DFT results

## β-phase Si<sub>3</sub>N<sub>4</sub> (0001) surface with areal densities of 6.0 NH<sub>2</sub>/nm² and 6.0 NH/nm², band of the C-H stretch of CH3 bonded to N (the 2nd highest in wavenumber of 4 such; one mode per cell) at the reacting site after the step N-H* + Hf(NEtMe)4 → N-Hf(NEtMe)3* + HNEtMe, slab model with a cell area of 1.5 nm²
PBEsol results
remark: the product may have lower forms
mean length of the bonds involved in the stretch: 1.105 Å

## alpha-cristobalite SiO<sub>2</sub> (101) surface carrying 4.9 × 10¹⁴ single silanols/cm², band of the O-H stretch of OH bonded to Hf (the 3rd highest in wavenumber of 3 such; one mode per cell) at the reacting site before the step Hf-O-H* + SiH3(NiPr2) → Hf-O-SiH3* + HNiPr2 (earlier: HfCl4 binds at O-H and loses Cl as HCl, then H2O replaces the grafted group's Cl with OH, releasing HCl (three times)), slab model with a cell area of 1.6 nm²
PBEsol results
mean length of the bonds involved in the stretch: 0.973 Å